Crystal & System & Functional & Remark & E$_{B}$(In 3d) − ⟨E$_{B}$(In 3d, defect-free film)⟩ [eV] \\
\hline
amorphous In-Ga oxide (In:Ga = 2:1) & In atom (with a share of the trapped electrons; neighbours O at 2.12, 2.21, 2.26, 2.31 and 2.48 Å; nearest metal Ga at 2.77 Å; 2.0 Å from the defect) at an O vacancy (charge 0; the missing O was bonded to 2 In and 1 Ga; nearest metals Ga at 1.6 Å, In at 2.0 Å, In at 2.6 Å, In at 3.1 Å and In at 3.4 Å) & HSE06 ΔSCF on r2SCAN geometries & not checked against measurements; a learned potential made the glass & -0.23 \\